Calculated properties

compound, symmetry, system, method, result
Ti2SiTe2, R-3m, spin-orbit: if heavy, "the Boltzmann equation for a metal (r²SCAN, scaled by Ziman's formula, with PBEsol's spin-orbit correction)", "ρ_ph(77 K) from Ziman's formula (r2SCAN, with any SOC correction) 5.49 μΩ cm"
cubic Cs₃In₅Cl₁₂, Im3̄m, -, r²SCAN+rVV10, net magnetic moment μ 0.00 μB/atom
orthorhombic CsInO₂, Pnma, -, r²SCAN, cell volume per atom 21.1 Å³/atom
orthorhombic MgAlRhO₄, Imma, -, r²SCAN, bulk modulus B_0 208 GPa